Within r2SCAN, lithium niobate (No. 161) (LiNbO₃ structure, under uniaxial tensile stress along [21̄1̄3]) is found to have an elastic modulus E in the small-strain limit of 185 GPa.